Calculated properties

Crystal & Symmetry & Functional & Result \\
\hline
CeScI$_6$ & P$\bar{3}$1m, trigonal & r²SCAN+rVV10 shifted to the HSE06 gap & refractive index extrapolated to infinite wavelength 2.02; electronic dielectric constant 4.10; RI at 589 nm 2.12; long-wavelength Δn 0.117; Δn(589 nm) 0.180; direct absorption edge (α = 1 μm⁻¹) 2.40 eV \\
Ni$_2$SbSe$_3$ & R$\bar{3}$m, rhombohedral & HSE06 hybrid DFT & calculated band gap E$_g$ 0.00 eV \\
Ni$_3$Rh$_2$ & I4/mmm, tetragonal & r2SCAN meta-GGA & electric field gradient V$_{zz}$ at Rh -0.29 ×10²¹ V/m²; asymmetry parameter η of the Rh EFG tensor 0.00 \\
KHg$_2$PdF$_8$ & P$\bar{1}$, triclinic & r2SCAN meta-GGA & NN Pd–F separation 1.96 angstrom; NN Hg–F separation 2.05 angstrom; NN K–F separation 2.62 angstrom \\